Simulation summary

tetragonal GaGeIr2Sr (P4/nmm); DFT (r2SCAN); principal component of the electric field gradient at the strontium site: 1.52 ×10²¹ V/m²; ηQ(Sr): 0.00; magnitude of the Sr quadrupole coupling constant: 11.2 MHz; highest-frequency Sr NQR line: 1.87 MHz; principal component of the electric field gradient at the gallium site: -1.24 ×10²¹ V/m²; ηQ(Ga): 0.00
monoclinic Cr2Ga2V3 (C2/m); DFT (r2SCAN); principal component of the electric field gradient at the chromium site: -1.81 ×10²¹ V/m²; ηQ(Cr): 0.46; magnitude of the Cr quadrupole coupling constant: 6.57 MHz; highest-frequency Cr NQR line: 3.40 MHz; principal component of the electric field gradient at the gallium site: -3.69 ×10²¹ V/m²; ηQ(Ga): 0.64
orthorhombic LiMnS5Y2 (Cmc21); DFT (r2SCAN); principal component of the electric field gradient at the lithium site: -0.031 ×10²¹ V/m²; ηQ(Li): 0.28; magnitude of the Li quadrupole coupling constant: 0.030 MHz; highest-frequency Li NQR line: 0.015 MHz; principal component of the electric field gradient at the manganese site: 3.10 ×10²¹ V/m²; ηQ(Mn): 0.22
MgAu5Zn (P4/mmm); DFT (r2SCAN); principal component of the electric field gradient at the magnesium site: -0.04 ×10²¹ V/m²; ηQ(Mg): 0.00; magnitude of the Mg quadrupole coupling constant: 0.193 MHz; highest-frequency Mg NQR line: 0.058 MHz; principal component of the electric field gradient at the zinc site: -1.64 ×10²¹ V/m²; ηQ(Zn): 0.00
tetragonal ordered BeSe0.5S0.5 (I-42d); DFT (r2SCAN); principal component of the electric field gradient at the beryllium site: -0.042 ×10²¹ V/m²; ηQ(Be): 0.73; magnitude of the Be quadrupole coupling constant: 0.054 MHz; highest-frequency Be NQR line: 0.029 MHz; principal component of the electric field gradient at the selenium site: -1.20 ×10²¹ V/m²; ηQ(Se): 0.00
orthorhombic Ag3O4V (Pmn21); DFT (r2SCAN); principal component of the electric field gradient at the vanadium site: -1.05 ×10²¹ V/m²; ηQ(V): 0.49; magnitude of the V quadrupole coupling constant: 1.33 MHz; highest-frequency V NQR line: 0.277 MHz
hexagonal AuCaSi (P63/mmc); DFT (r2SCAN); principal component of the electric field gradient at the calcium site: -0.71 ×10²¹ V/m²; ηQ(Ca): 0.00; magnitude of the Ca quadrupole coupling constant: 0.696 MHz; highest-frequency Ca NQR line: 0.149 MHz; principal component of the electric field gradient at the silicon site: 0.98 ×10²¹ V/m²; ηQ(Si): 0.00
ErCu4Au (F-43m); DFT (r2SCAN); principal component of the electric field gradient at the erbium site: 0.00 ×10²¹ V/m²; principal component of the electric field gradient at the copper site: -3.81 ×10²¹ V/m²; ηQ(Cu): 0.00; magnitude of the Cu quadrupole coupling constant: 20.2 MHz; highest-frequency Cu NQR line: 10.1 MHz; principal component of the electric field gradient at the gold site: 0.00 ×10²¹ V/m²
RbTlSe (P3m1); r²SCAN+rVV10; principal component of the electric field gradient at the rubidium site: -0.79 ×10²¹ V/m²; ηQ(Rb): 0.00; magnitude of the Rb quadrupole coupling constant: 2.55 MHz; highest-frequency Rb NQR line: 1.27 MHz; principal component of the electric field gradient at the thallium site: -9.48 ×10²¹ V/m²; ηQ(Tl): 0.00
tetragonal CaGe2MnRh (I-4m2); DFT (r2SCAN); principal component of the electric field gradient at the calcium site: -1.01 ×10²¹ V/m²; ηQ(Ca): 0.40; magnitude of the Ca quadrupole coupling constant: 1.00 MHz; highest-frequency Ca NQR line: 0.211 MHz; principal component of the electric field gradient at the manganese site: -1.32 ×10²¹ V/m²; ηQ(Mn): 0.87
monoclinic C3H10I3NO3Pb (C2); r²SCAN+rVV10; principal component of the electric field gradient at the nitrogen site: 2.12 ×10²¹ V/m²; ηQ(N): 0.60; magnitude of the N quadrupole coupling constant: 1.05 MHz; highest-frequency N NQR line: 0.940 MHz; principal component of the electric field gradient at the lead site: 5.14 ×10²¹ V/m²; ηQ(Pb): 0.11
tetragonal Fe3ScTa2 (P4/mmm); DFT (r2SCAN); principal component of the electric field gradient at the scandium site: -2.38 ×10²¹ V/m²; ηQ(Sc): 0.28; magnitude of the Sc quadrupole coupling constant: 12.7 MHz; highest-frequency Sc NQR line: 2.70 MHz; principal component of the electric field gradient at the tantalum site: -5.71 ×10²¹ V/m²; ηQ(Ta): 0.16